DFT results

DFT (PBEsol) gives the (101) surface of Lu2Cu2In (space group P4/mbm) (9.8 Å film) a work function Φ of 3.4 eV.
r2SCAN+rVV10 gives VCr₇ (space group I4/mmm, No. 139) (remark: doubtful: the reference from which the result counts may be unsound) an E_f of 0.2 eV atom⁻¹.
DFT (r2SCAN) gives a (110)-oriented surface of Rh₃Ni₇ (space group C2/m, No. 12) (13.8 Å thick film) (remark: doubtful) a surface energy of 2.5 J m⁻².
rev-vdW-DF2 gives Sn₂PtS₆ (space group C2/m, No. 12) a directionally averaged hole effective mass (harmonic mean) of 0.536 m_0.
MACE-MPA-0 (machine-learned potential) gives the (100) surface of CaBiO2I (space group I4mm) (9.9 Å film) a surface energy of 0.6 J m⁻².
DFT (r2SCAN) gives a neutral zirconium self-interstitial in Zr₄O (space group R3̄, No. 148) (30-atom supercell) a near-Fermi-level density of states (DOS, window half-width ≈ 0.4 eV) of 0.659 states/eV per atom.
hybrid DFT (HSE06) predicts that a magnesium-for-bismuth substitution in Ti₆ZnBi (space group Pm3̄, No. 200) (1 of 4 replaced) has a substitutional energy of 1.7 eV.
r2SCAN+D3(BJ) gives a tantalum-for-titanium substitution in TiAl₂Cl₈ (space group C2/c, No. 15) (1 of 4 replaced) a net spin magnetization integrated over the cell of 9 μB and a maximum local spin moment of 1.869 μB.
DFT-LDA gives a (100)-oriented surface of Nb₂IrSi₂ (space group P4/mbm, No. 127) (12.2 Å thick film) a near-Fermi-level density of states (DOS, window half-width ≈ 0.2 eV) of 0.700 states/eV per atom.
BEEF-vdW predicts that a barium-for-strontium substitution (8-fold site) in Sr₃PdP₄ (space group Immm, No. 71) (1 of 12 replaced) (remark: doubtful: it includes the strain energy of another functional's geometry) has a substitutional energy of 0.0 eV.
hybrid DFT (HSE06) gives Ta4NbC4 (space group I4/m) a near-Fermi-level density of states (DOS, window half-width ≈ 0.2 eV) of 0.279 states/eV per atom.
DFT-LDA predicts that a germanium-for-arsenic substitution (site 2 of 4) in Mn₄As₆S₃ (space group R3m, No. 160) (1 of 12 replaced) has a near-Fermi-level density of states (DOS, window half-width ≈ 0.4 eV) of 0.489 states/eV per atom.
HISS predicts that CaF2 (space group Pnma) has a theoretical largest energy gap near the Fermi level of 11.06 eV and a theoretical highest occupied to lowest unoccupied eigenvalue gap of 11.06 eV. Experimentally, CaF2 (Fm-3m) has a band gap of 12.0 eV (298 K).
PET-OMat-S (machine-learned potential) gives MoCoGa (space group I4mm, No. 107) a second-order elastic constant C44 of 124.5 GPa, a νH of 0.302, an aggregate compressional wave velocity VP of 5.648 km s⁻¹, a vt (polycrystal) of 3.006 km s⁻¹ and a Debye temperature from elastic wave velocities of 421.5 K.
DFT-LDA predicts that a (100)-oriented surface of FeRhPd (space group P4/nmm, No. 129) (4.0 Å thick film) has a net spin moment of 1.2 Bohr magnetons per atom.
GW (G₀W₀@PBEsol) gives a (100)-oriented surface of ordered Ba₀.₅Ca₀.₅Te₂ (space group P4/nbm, No. 125) (10.3 Å thick film) a theoretical direct band gap of 2.420 eV.
DD-r2SCANH predicts that a neutral tellurium self-interstitial in ordered Cd₀.₂Zn₀.₈Te (space group Cm, No. 8) (30-atom supercell) has a theoretical largest energy gap near the Fermi level of 1.855 eV and a theoretical highest occupied to lowest unoccupied eigenvalue gap of 1.855 eV.
DFT-LDA predicts that Rb₂NiH₄ (space group I4/mmm, No. 139) has a theoretical direct band gap of 1.280 eV.
DFT (r2SCAN) gives a europium-for-strontium substitution (next to 12 Rh and 6 Zn) in Sr₂Rh₅Zn₅ (space group Pmmm, No. 47) (1 of 4 replaced) a near-Fermi-level density of states (DOS, window half-width ≈ 0.4 eV) of 0.776 states/eV per atom, a spin polarization P close to the Fermi level of 30.59 %, a net spin magnetization integrated over the cell of 6.732 μB and a maximum local spin moment of 6.727 μB.
DFT-LDA gives Ti₂FeRuAl₄ (space group P4̄m2, No. 115) (remark: doubtful: it includes the strain energy of another functional's geometry) a mixing energy relative to TiRuAl₂ and TiFeAl₂ in the F4̄3m structure of 3.974 meV atom⁻¹.
r2SCAN+D3(BJ) gives AgSeO₃ (space group P1̄, No. 2) (remark: doubtful: the gap is so narrow that the bands may be crossed or inverted) a theoretical band gap of 0.1 eV.
PET-OMat-S (machine-learned potential) gives a (010)-oriented surface of Sc₃Hf₂ZrN₆ (space group C2/m, No. 12) (9.5 Å thick film) a surface energy of 2.6 J m⁻².
hybrid DFT (HSE06) predicts that a tin-for-bismuth substitution (site 1 of 3) in Bi₄Se₃O₄ (space group Amm2, No. 38) (with 8.33% tin) (remark: doubtful) has a net spin magnetization integrated over the cell of 0.000 μB and a maximum local spin moment of 0.000 μB.
DFT (r2SCAN) predicts that SrPtZn (space group Pnma, No. 62) has an a-axis length of 7.427 Å, a cell length b of 4.479 Å and a unit cell dimension c of 7.846 Å.
DFT (r2SCAN) gives Cd substituting for Au (site 1 of 3) in Au5Cu3 (space group Cmmm) (1 in 20) (remark: doubtful: the k-mesh, or the interpolation on it, may be too coarse) an a-axis length of 7.669 Å, a cell length b of 8.104 Å and a unit cell dimension c of 3.972 Å.
rVV10 gives a two-dimensional crystal of ZrP₂O₆F₂ (space group P3̄m1, No. 164) (2-layer-thick film) an EA of 3.9 eV.
DFT (r2SCAN) predicts that CoNi3Au2Cu2N2 (space group Fmmm) has an average bond length from Co to its 2 closest atoms of 1.870 Å.
vdW-DF3-opt1 gives a neutral Li interstitial in MgCuSb (space group Cmc21) (24-atom cell, from the pure elements) (remark: doubtful: it includes the strain energy of another functional's geometry) an E_form of 0.2 eV.
MGGAC gives TiMo2Al8 (space group Cm) a near-Fermi-level density of states (DOS, window half-width ≈ 0.4 eV) of 0.373 states/eV per atom.
vdW-DF2 gives CoCu₂Al (space group R3m, No. 160) a theoretical band gap of 0.0 eV.
hybrid DFT (HSE06) predicts that Ga₁₉Pb₂N₉P₁₂ (space group Cm, No. 8) (pair in the middle configuration) (remark: doubtful: it includes the strain energy of another functional's geometry) has a pair interaction energy E_int (negative values indicate attraction) of -0.287 eV.
r2SCAN+rVV10 predicts that the (100) surface of MgPbS2 (space group C2/m) (14.0 Å film) (remark: doubtful: it includes the strain energy of another functional's geometry) has a surface energy of 0.4 J m⁻².